Computed values

| formula | case | method | remark | result |
|---|---|---|---|---|
| Mo/o-ZrO2/Mo stack in short circuit ((001)-oriented Pca2_1 film, (110)-oriented metal) | cation-plane thickness 10, bcc molybdenum electrodes strained to the film, idealized abrupt single-domain model, P measured from cubic fluorite, planes counted from the interface P points away from | r²SCAN+rVV10 | not checked against measurements | density of states at the Fermi level in cation plane 1 0.090 per eV per cation; density of states at the Fermi level in cation plane 2 0.0054 per eV per cation; density of states at the Fermi level in cation plane 3 0.00028 per eV per cation; density of states at the Fermi level in cation plane 4 2.4e-05 per eV per cation; density of states at the Fermi level in cation plane 5 2.2e-06 per eV per cation; density of states at the Fermi level in cation plane 6 3.4e-06 per eV per cation |
| gas-phase dissociative ionization e⁻ + BMe3(NHMe2) → BMe3⁺ + HNMe2 + 2 e⁻ | - | r²SCAN-D4//ωB97X-D3(BJ) | not checked against measurements | thermochemical threshold energy at 0 K 10.18 eV |
| amorphous oxide with a metal composition of In:Ga:Zn = 1:3:6 | O atom (bonded to 4 Zn; 2.82 Å from the defect) at an O vacancy with one H 3.7 Å away (charge -1; as H on metal; the missing O was bonded to 1 Ga and 3 Zn; the metals nearest to the vacant site are Ga at 1.3 Å, Ga at 1.7 Å, Zn at 2.3 Å, Zn at 3.3 Å and Zn at 3.4 Å) | r²SCAN | such values missed their lab check; a learned potential made the glass; metals trap two of the electrons, and in HSE06 such forms are almost never as stable as charge +1 | quadrupole coupling C_Q of ¹⁷O 1.67 MHz; field-gradient asymmetry η 0.63 |
| (10-10) surface of AlN with one NH2 group bound to each outermost aluminum atom and one hydrogen atom to each outermost nitrogen atom | C atom (in C3H10AlN2O; bonded to 3 H and C; one of 2 alike) of the adsorbed product of the step N-AlMe(OiPr)* + N2H4 → N-Al(OiPr)(NHNH2)* + CH4 (earlier: AlMe2(OiPr) monomer binds at N-H and loses Me as CH4), coverage = 1.08/nm2 | r²SCAN ΔSCF on r²SCAN+rVV10 geometries | its lab check passed, but had no case like this; the product may have lower forms | core-level C 1s binding energy (from the vacuum level of the adsorbate-free surface, calibrated to one measured line) 289.33 eV |
| interstitial H near the interface of amorphous Al2O3 on ZnO(11-20) | 2.7 Å deep in the amorphous Al2O3 measured from interface #1, number of bonds: 1 to O for charge +1 e, 2 to Al for charge -1 e | HSE06 | one site in one model; a metastable level; not converged with the cell's size; this method missed its lab check | transition level above valence band of ZnO (0/-1) 1.21 eV; transition level below conduction band of ZnO (0/-1) 1.31 eV; transition level above valence band of amorphous Al2O3 (0/-1) 1.12 eV; transition level below conduction band of amorphous Al2O3 (0/-1) 4.32 eV |
| a-Si2N2O (1.7 NH2 nm⁻², 3.4 OH nm⁻², 3.4 NH nm⁻²) | etch step (*NH)2(*O)Si(OH) + HF(g) + H2O(g) → (*NH)2SiF(OH) + *OH + H2O(g) (HF breaking the Si-O back bond, with H2O as the proton's relay), at the Si atom initially bonded to two O (1.62, 1.66 Å) and two N (1.70, 1.73 Å), 1.66 Å bond cleaved, 1.18 nm² surface cell | r²SCAN+rVV10 | not checked against measurements; one patch of a glass that a learned potential made; one site of one small amorphous model; the surface is metastable, as it has a lower form | co-adsorption energy of both molecules before reaction (negative if bound) -1.64 eV |
| H_i near Al2O3/As-terminated GaAs(001) | 4.4 Å into the amorphous Al2O3 from interface 1, the upper As-terminated (001) face of GaAs against Al2O3, bonded to 1 O at charge +1, bonded to 1 Al at charge -1, Fermi level at the VBM of GaAs, against H2 molecules | HSE06 | one site in one model; its depth differs with its charge; not checked against measurements | formation energy (charge -1) 0.61 eV |
| gallium zinc oxide (amorphous, 1 Ga per 1 Zn) | O atom (bonded to 4 Zn at 1.92 to 2.03 Å), pristine, quenched model 3 | r²SCAN | such values missed their lab check; a learned potential made the glass | quadrupole coupling C_Q of ¹⁷O -2.67 MHz; field-gradient asymmetry η 0.39 |